Simulation summary

Calculations on the (100) surface of CaSc2Zn9 (space group C2/m) (8.5 Å film) with r²SCAN+D3(BJ) yield a D(E) averaged from about 0.2 eV below to about 0.2 eV above E$_{F}$ of 0.620 states/eV per atom. With DFT (LDA), we obtain for a tetragonal intermetallic IrRh$_{8}$(001) slab (space group I4/mmm, no. 139) (7.6 Å film) a D(E) averaged from about 0.2 eV below to about 0.2 eV above E$_{F}$ of 1.895 states/eV per atom. With DFT (PBEsol), we obtain for a (111) film of Ti3Te (about 7 Å thick, with Hf for the outermost Ti) a D(E) averaged from about 0.2 eV below to about 0.2 eV above E$_{F}$ of 1.016 states/eV per atom. With rMS-RPBEl, we obtain for a B11 TiAg(101) slab (8.1 Å film) (remark: doubtful) a D(E) averaged from about 0.2 eV below to about 0.2 eV above E$_{F}$ of 0.840 states/eV per atom. Calculations on an orthorhombic intermetallic SrPdNiGa$_{5}$(010) slab (space group Imm2, no. 44) (14.2 Å film) with hybrid DFT (HSE06) yield a D(E) averaged from about 0.2 eV below to about 0.2 eV above E$_{F}$ of 0.332 states/eV per atom. With DFT (PBEsol), we obtain for a monoclinic intermetallic W$_{5}$Mo$_{4}$(100) slab (space group C2/m, no. 12) (9.4 Å film) a D(E) averaged from about 0.2 eV below to about 0.2 eV above E$_{F}$ of 1.051 states/eV per atom. Calculations on the (10-10) face of hexagonal vanadium zinc nitride (V$_{2}$ZnN) (space group P6$_{3}$/mmc, no. 194) (12.4 Å film) with DFT (PBEsol) yield a D(E) averaged from about 0.2 eV below to about 0.2 eV above E$_{F}$ of 0.627 states/eV per atom. Calculations on Pd3Sn (space group I4/mmm) with hybrid DFT (HSE06) yield a D(E) averaged from about 0.2 eV below to about 0.2 eV above E$_{F}$ of 0.265 states/eV per atom and an average Fermi velocity of 10.43 10⁵ m/s. With DFT (PBEsol), we obtain for a monoclinic intermetallic CoCu$_{5}$Al$_{4}$(010) slab (space group C2/m, no. 12) (5.9 Å film) a D(E) averaged from about 0.2 eV below to about 0.2 eV above E$_{F}$ of 0.576 states/eV per atom and a maximum spin magnetic moment on a single atom of 0.856 μB. Calculations on a (110)-oriented film of intermetallic Y$_{2}$NiIn (about 7 Å thick (on the ordered crystal's own axes)) with rMS-RPBEl yield a D(E) averaged from about 0.2 eV below to about 0.2 eV above E$_{F}$ of 0.836 states/eV per atom. With DFT (PBEsol), we obtain for an orthorhombic intermetallic BaSnBi$_{2}$(110) slab (space group Cmcm, no. 63) (9.0 Å film) a D(E) averaged from about 0.2 eV below to about 0.2 eV above E$_{F}$ of 0.638 states/eV per atom. With r²SCAN+SOC, we obtain for a tetragonal intermetallic V$_{8}$Mo(101) slab (space group I4/mmm, no. 139) (5.6 Å film) a D(E) averaged from about 0.2 eV below to about 0.2 eV above E$_{F}$ of 1.319 states/eV per atom. Calculations on the (100) face of orthorhombic manganese iron germanide (MnFeGe) (space group Pnma, no. 62) (12.8 Å film) with vdW-DF-cx yield a D(E) averaged from about 0.2 eV below to about 0.2 eV above E$_{F}$ of 0.641 states/eV per atom and a spin polarisation near the Fermi level of -30.56 %. With r²SCAN+SOC, we obtain for tetragonal CaPtSiGe$_{2}$ (space group I4mm, no. 107) a D(E) averaged from about 0.2 eV below to about 0.2 eV above E$_{F}$ of 0.294 states/eV per atom. With DFT (r2SCAN), we obtain for orthorhombic barium lanthanum silicide (BaLaSi$_{2}$) (space group Cmcm, no. 63) a D(E) averaged from about 0.2 eV below to about 0.2 eV above E$_{F}$ of 0.666 states/eV per atom. With r²SCAN+rVV10, we obtain for a freestanding sheet of rhombohedral Sb$_{3}$Se$_{4}$ (space group R-3m, no. 166) (2 layers) a D(E) averaged from about 0.2 eV below to about 0.2 eV above E$_{F}$ of 0.385 states/eV per atom. Calculations on the (11-20) surface of Sr2MgZn (space group R3m) (4.7 Å film) with DFT (PBEsol) yield a D(E) averaged from about 0.2 eV below to about 0.2 eV above E$_{F}$ of 1.106 states/eV per atom. With DFT (PBEsol), we obtain for the (110) surface of NbMoPt4 (space group Pmmm) (9.1 Å film) a D(E) averaged from about 0.2 eV below to about 0.2 eV above E$_{F}$ of 0.798 states/eV per atom. With DFT (PBEsol), we obtain for a monoclinic intermetallic CrPd$_{2}$Au$_{6}$(010) slab (space group C2/m, no. 12) (6.0 Å film) (remark: not the ground state) a D(E) averaged from about 0.2 eV below to about 0.2 eV above E$_{F}$ of 0.548 states/eV per atom and a maximum spin magnetic moment on a single atom of 3.807 μB. With EV93, we obtain for a tetragonal intermetallic LaAu$_{2}$Ag$_{2}$(100) slab (space group I4/mmm, no. 139) (4.0 Å film) a D(E) averaged from about 0.2 eV below to about 0.2 eV above E$_{F}$ of 0.860 states/eV per atom. Calculations on the (110) surface of ScZr4N5 (space group I4/m) (20.3 Å film) with DFT (r2SCAN) yield a D(E) averaged from about 0.2 eV below to about 0.2 eV above E$_{F}$ of 0.279 states/eV per atom. Calculations on the (100) face of tetragonal yttrium aluminum oxide (Y$_{4}$Al$_{2}$O) (space group I4/mmm, no. 139) (9.1 Å film) with SOGGA yield a D(E) averaged from about 0.2 eV below to about 0.2 eV above E$_{F}$ of 0.864 states/eV per atom. With BEEF-vdW, we obtain for a trigonal intermetallic CoAu$_{3}$Al$_{6}$(11-20) slab (space group P3m1, no. 156) (8.5 Å film) a D(E) averaged from about 0.2 eV below to about 0.2 eV above E$_{F}$ of 0.325 states/eV per atom. With r²SCAN+SOC, we obtain for a tetragonal intermetallic Sc$_{3}$Au$_{2}$Cu(101) slab (space group P4/mmm, no. 123) (12.6 Å film) a D(E) averaged from about 0.2 eV below to about 0.2 eV above E$_{F}$ of 0.601 states/eV per atom. With hybrid DFT (HSE06), we obtain for hexagonal intermetallic Mn$_{5}$Ni (space group P-62m, no. 189) a D(E) averaged from about 0.2 eV below to about 0.2 eV above E$_{F}$ of 0.827 states/eV per atom. Calculations on a trigonal intermetallic Ti$_{2}$Co$_{3}$Ga(10-10) slab (space group P-3m1, no. 164) (10.6 Å film) with DFT (r2SCAN) (remark: doubtful) yield a D(E) averaged from about 0.2 eV below to about 0.2 eV above E$_{F}$ of 0.438 states/eV per atom, a spin polarisation near the Fermi level of 47.81 % and a maximum spin magnetic moment on a single atom of 1.543 μB. With v2-sregTM, we obtain for the (001) surface of Ti2ZnO (space group Cmcm) (6.2 Å film) a D(E) averaged from about 0.2 eV below to about 0.2 eV above E$_{F}$ of 0.758 states/eV per atom. With LDA (VWN), we obtain for the (110) face of tetragonal rhodium silver silicide (Rh$_{2}$AgSi) (space group P4/mmm, no. 123) (8.1 Å film) a D(E) averaged from about 0.2 eV below to about 0.2 eV above E$_{F}$ of 0.758 states/eV per atom. With DFT (LDA), we obtain for a (100)-oriented film of intermetallic Ca$_{3}$Mg$_{2}$Al$_{7}$ (about 14 Å thick (on the ordered crystal's own axes)) (remark: doubtful: a label or description may not fit the structure that was computed) a D(E) averaged from about 0.2 eV below to about 0.2 eV above E$_{F}$ of 0.436 states/eV per atom. Calculations on the (110) surface of Nb2Rh3Zn (space group P4/mmm) (4.1 Å film) with DFT (r2SCAN) (remark: doubtful) yield a D(E) averaged from about 0.2 eV below to about 0.2 eV above E$_{F}$ of 0.639 states/eV per atom. With PBEsol+D3, we obtain for an orthorhombic intermetallic BaMg$_{2}$Au(001) slab (space group Cmcm, no. 63) (8.4 Å film) a D(E) averaged from about 0.2 eV below to about 0.2 eV above E$_{F}$ of 0.622 states/eV per atom. With DFT (r2SCAN), we obtain for an orthorhombic intermetallic LaGa$_{4}$Al(110) slab (space group Cmcm, no. 63) (4.3 Å film) a D(E) averaged from about 0.2 eV below to about 0.2 eV above E$_{F}$ of 0.437 states/eV per atom.